Computed values

elementary step Al(CH₃)₃Br* → Al(CH₃)₃* + Br* on the Al termination of Al₃Ta(110) at 8.6 nm⁻² C precoverage, periodic surface cell of 1.4 square nanometres / rev-vdW-DF2 (remark: this method missed its lab check on clean surfaces' barriers; the layer has a lower arrangement that the search missed; the surface itself rearranges; counts from the reactant's rearranged layer; may include a further rebuilding of the surface; the clean surface's value is doubtful) / ΔEa,app (covered − clean), with gas-phase reference states: -0.51 eV